Experiment gives Bi (R-3m) a work function of 4.32 eV (mean of literature values).
Q: What does r2SCAN+rVV10 give for a (11-20)-oriented α-bismuth surface (9.2 Å thick layer)?
A: The work function is 4.17 eV.

In experiments on TiN (Fm-3m), the work function is 4.7 eV.
Task: estimate the GGA-PBEsol result for a (001)-oriented δ-titanium nitride surface (12.6 Å thick layer).
Answer: work function 2.96 eV